According to PBEsol, Cr solute substituting for Au at the 60° dislocation with Burgers vector 1/2⟨110⟩ in cubic gold (Au) (Fm-3m) (slip vector 1/2⟨110⟩ on (111), line sense along ⟨110⟩, one defect per 8.7 Å of dislocation length) has a distance between Cr and its closest neighboring atom at the core of 2.78 Å, a Löwdin charge on Cr at the dislocation core of 0.31 e, a Hirshfeld magnetic moment of Cr at the dislocation core of 3.51 μB, a distance from the dislocation core center to the most stable site of 5.5 Å and an excess Voronoi volume of its most stable site in the clean dislocation core of -0.7 %.